{"formula": "Eu3V2O8", "sg": "C2", "xc": "DFT (r2SCAN)", "nearest neighbours (V–O) [Å]": 1.71, "nearest neighbours (Eu–O) [Å]": 2.37}